Q: What does LDA give for Se_Br (site 1 of 2) in CoSc7Br12 (space group #148) (dopant: Se, 4.17%)?
A: The net spin moment of the cell is 0.972 μB and the largest spin moment on one atom is 0.171 μB.

Q: What does HSE06+D3(BJ) give for neutral V_Se (site 4 of 8) in WTa3Se8 (space group #8) (calculated in a cell of 36 atoms)?
A: The density of states within about 0.4 eV of the Fermi level is 0.225 states/eV per atom.

Task: estimate the PET-OMat-S (machine-learned potential) result for HgPb2MgSe4 (space group #121).
Answer: volume 34.5 Å³ per atom

Q: What does rev-vdW-DF2 give for Ge_Se in 1T-TiSe2 (sublattice concentration 1/18)?
A: The substitution energy is 2.35 eV.

Q: What does PBEsol give for Nb4Ta4AsP7 (space group #8)?
A: The density of states within about 0.4 eV of the Fermi level is 0.208 states/eV per atom.

Q: What does BLYP give for neutral P_i in Ga4P3Sb (space group #156) (calculated in a cell of 32 atoms)?
A: The calculated gap between filled and empty levels is 0.000 eV.

Q: What does HISS give for InZr5(010) (space group #65) (6.8 Å thick film)?
A: The calculated band gap is 0.00 eV.

Q: What does PBEsol give for neutral V_Cl in HfCs2F4Cl2 (space group #12) (calculated in a cell of 36 atoms) (remark: doubtful: differences from other cells or methods may come from unequal k-meshes, smearings or other settings)?
A: The largest spin moment on one atom is 0.117 μB.